Simulation summary

1. amorphous SiO₂ slab terminated with OH at an areal density of 4.1 nm⁻², etch step (*O)Si(OH)3 + H2O(g) → *OH + Si(OH)4(g) (H2O breaking the last Si-O back bond; once the site has reacted with 2 H2O), at the Si that starts bonded to O at 1.61, O at 1.61, O at 1.63 and O at 1.65 Å, whose 1.63 Å bond breaks, 1.45 nm² cell: HSE06-D3(BJ)//r2SCAN+rVV10 with a ωB97M-V cluster correction (remark: not checked against measurements; a better way to the gas may need less; one patch of a glass that a learned potential made; one site of one small amorphous model; the surface is metastable, as it has a lower form) desorption energy of the gas-phase product 1.40 eV
2. Si(001)-(2×1) with no spectator adsorbates around the reaction site, reaction H* + H* → H2(g) (recombinative desorption) at facing atoms of two dimer rows (Si-H and Si-H), 2.36 nm² cell: r2SCAN+rVV10 (remark: not checked against measurements; a bare dimer is flat rather than buckled in some state; a state with two lone dangling bonds may have a lower, spin-polarized form; includes a rearrangement after desorption; its electronic state is in doubt) desorption energy of the gaseous product -0.20 eV